S6SnZn4 (space group #9)
functional: GGA-PBE
ΔHf: -0.54 eV atom⁻¹

Ca4OPSb (space group #107), -0.8% biaxial strain in the (001) plane
functional: GGA-PBE
mh* (harmonic average over directions): 0.343 m0
energy relative to the unstrained structure: 1.306 meV/atom
half-trace of the in-plane stress tensor (compression negative): -1.009 GPa

hcp Ag, -1.2% biaxial strain in the (10-10) plane
functional: SCC-DFTB (tight binding)
remark: without LO-TO splitting
highest Γ-point phonon frequency: 105 1/cm

GaAlSb2 (space group P3m1)
functional: GGA-PBEsol
computed bandgap: 0.23 eV

LaLiO6Ti2 (space group #121), at 1.5 GPa
functional: PET-OMat-S (machine-learned potential)
mean atomic volume: 11.4 Å3/atom

Ba2O9SrTi3 (space group #65)
functional: AM05
CBM effective mass: 0.55 m0

Cr2F8InLi (space group #97), +2.4% biaxial strain in the (001) plane, other dimensions held
functional: GGA-PBE
CBM effective mass: 0.75 m0

MoO12W3 (space group #75), -1.5% biaxial strain in the (001) plane
functional: MACE-MPA-0 (machine-learned potential)
remark: without LO-TO splitting
highest Γ-point phonon frequency: 1030 1/cm

HfO3Sr (space group #221), on the lattice of SrTiO3
functional: LDA
G_VRH: 153.2 GPa
VRH-averaged elastic modulus E: 402.1 GPa
elastic constant C11: 761.9 GPa
elastic constant C12: 155.4 GPa
elastic constant C44: 93.33 GPa
experiment: unstrained HfO3Sr (orthorhombic perovskite, Pnma): shear modulus = 87.9 GPa (ceramic, 298 K, 91% dense, ultrasonic pulse-echo); unstrained HfO3Sr (perovskite, Pnma): Young's modulus = 220 GPa (polycrystal, 91% dense)

Ge3Se4Sn (space group #6), -1.5% biaxial strain in the (001) plane
functional: rev-vdW-DF2
remark: doubtful: the gap is so narrow that the bands may be inverted
CBM effective mass: 0.21 m0

ScCd4 (space group I4/m), -3% uniaxial strain along [001]
functional: GGA-PBEsol
computed bandgap: 0.00 eV

CNbPV (space group #187)
functional: PET-MAD-S 1.6 (machine-learned potential)
elastic constant C44: 189.4 GPa